Calculated properties

HfB$_{2}$ (hafnium diboride) (P6/mmm, no. 191), Ti diffusing by the vacancy mechanism, on Hf's site, paired with a vacancy of Hf / r2SCAN / Q$_{Bader}$(Ti), lowest-energy state 1.53 e / m_Ti, lowest-energy state 0 μ_B / ground-state relaxation volume -6.6 Å3 / shortest Ti-B distance in the lowest-energy state 2.47 angstrom / shortest Ti-Hf distance in the lowest-energy state 3.12 angstrom
pristine titanium (0001) substrate, surface Ti atom (bonded to 2 H and 9 Ti, and to C of the adsorbate; 0.2 Å above the adsorbate-free surface's top heavy atom; one of 2 alike) beside reacted SiMe3(NHSiMe3) (split into C6H12NSi2 (on Ti) and 7 × H (on Ti)), coverage 0.84 per nm² / r²SCAN on r²SCAN+rVV10 geometries (remark: other products may be lower) / ground-state Bader charge of Ti 0.80 e / Bader charge on core-ionised Ti, counting the hole's positive charge 0.19 e / initial-state Ti 2p3/2 CLS range over like atoms (max − min) 0.19 eV